| crystal | case | functional | remark | thermodynamic transition level ε(+5/+4) relative to the valence band maximum of amorphous InGaZnO4 [eV] |
|---|---|---|---|---|
| an O vacancy with added N near the interface of amorphous SiO2 on amorphous InGaZnO4 (model 2) | 6.6 Å into the amorphous InGaZnO4 from interface 1 | TASK | one site in one model; the glass itself may hold the carrier; the passivant doesn't stay bonded at the defect; the defect moves or rebonds away from this site; includes a wider rearrangement of the stack; an unsure charge correction; the same calculation in HSE06 missed its lab check | 0.02 |